Compound & Space group & Method & Formation enthalpy [eV atom⁻¹] \\
\hline
BiMgCa & P4/nmm & r2SCAN+rVV10 & -0.58 \\
CsI$_7$ & Cmcm & r2SCAN+rVV10 & -0.38 \\
CdCo$_4$ & I4/m & r²SCAN & 0.18 \\
K$_2$S$_2$Zn & Ibam, No. 72 & r²SCAN & -1.27 \\